{"formula": "chromium silver oxide Cr3AgO8", "sg": "P-1, triclinic", "case": "chromium-site manganese (6-fold site), on 1 of 9 sublattice sites", "xc": "r²SCANh", "calculated largest gap near E_F [eV]": 1.496, "calculated gap between the highest occupied and lowest unoccupied levels [eV]": 1.496, "total spin magnetic moment of the cell [Bohr magnetons]": 10, "largest local magnetic moment (spin contribution) [Bohr magnetons]": 3.442}
{"formula": "platinum gallium silicide Pt6Ga8Si", "sg": "R-3, rhombohedral", "case": "(10-11) facet, slab thickness = 11.7 Å", "xc": "DFT-HSE06", "calculated VBM–CBM gap [eV]": 0.0}
{"formula": "MgZrPd intermetallic", "sg": "P31m, trigonal", "case": "neutral boron interstitial, 27-atom simulation cell", "xc": "DFT-PBEsol", "remark": "doubtful: the average over energy may be far from the value at the Fermi level itself, and can even change the other way", "density of states N(E) averaged over approximately E_F ± 0.4 eV [states/eV per atom]": 0.800}
{"formula": "Ge5Si11", "sg": "P3m1", "case": "neutral Ge vacancy (site 2 of 5), 64-atom cell, Si-rich", "xc": "revTPSS", "remark": "doubtful: it includes the strain energy of another functional's geometry", "formation energy [eV]": 2.4}
{"formula": "Fe3GaSn2", "sg": "P6/mmm", "case": "neutral Ga-on-Fe antisite, 36-atom cell", "xc": "r²SCAN+rVV10", "remark": "doubtful", "total spin magnetic moment of the cell [Bohr magnetons]": 3.008}
{"formula": "aluminum phosphide AlP3", "case": "(10-11)-cut slab, ~10 Å thick, outermost Al replaced by Ge", "xc": "HISS", "calculated VBM–CBM gap [eV]": 0.0}
{"formula": "Y2ScGa9", "sg": "P4/mmm", "xc": "DFT-PBEsol", "density of states N(E) averaged over approximately E_F ± 0.4 eV [states/eV per atom]": 0.380}
{"formula": "magnesium manganese oxide Mg3MnO4", "sg": "I4/mmm, tetragonal", "case": "(100) facet, slab thickness = 4.3 Å", "xc": "HSE12", "remark": "not the ground state; doubtful: this k-mesh is coarse for a metal", "E_vac − E_CBM [eV]": 1.6}
{"formula": "HgCd4S3Se2(010) slab", "sg": "Imm2, orthorhombic", "case": "slab thickness = 10.5 Å", "xc": "DFT-r2SCAN", "surface energy [J m-2]": 0.4}
{"formula": "Fe5Ni intermetallic", "sg": "C2/m, monoclinic", "case": "(010) facet, slab thickness = 3.6 Å", "xc": "DFT-HSE06", "remark": "not the ground state", "vacuum work function [eV]": 3.4}
{"formula": "TiCrC", "sg": "P-62m", "case": "Ge substituting for C (9-fold site), 1 in 9", "xc": "DFT-PBEsol", "cell length a [Å]": 5.963, "c lattice constant [Å]": 3.004, "average distance from the dopant site to its 9 nearest neighbors [Å]": 2.464, "volumetric strain based on volume per atom [%]": 4.242}
{"formula": "Hf4CN3", "sg": "P4/mmm", "xc": "DFT-PBEsol", "ΔE_f [eV/atom]": -1.7}
{"formula": "PdSe2", "sg": "Pa-3", "xc": "DFT-PBEsol", "ΔE_f [eV/atom]": -0.3}
{"formula": "beryllium cadmium telluride BeCd4Te5", "sg": "Imm2, orthorhombic", "case": "(100) facet, slab thickness = 6.7 Å", "xc": "DFT-PBEsol", "E_vac − E_CBM [eV]": 3.7}
{"formula": "HfIrIn", "sg": "P-62m", "xc": "vdW-DF3-opt1", "remark": "doubtful: it includes the strain energy of another functional's geometry", "ΔE_f [eV/atom]": -0.6}
{"formula": "In5AgS4Se4", "sg": "P-42m, tetragonal", "case": "selenium-site arsenic, on 1 of 8 sublattice sites", "xc": "r²SCAN+D3(BJ)-ATM", "remark": "doubtful: the k-mesh, or the interpolation on it, may be too coarse", "total spin magnetic moment of the cell [Bohr magnetons]": 0.193, "largest local magnetic moment (spin contribution) [Bohr magnetons]": 0.087}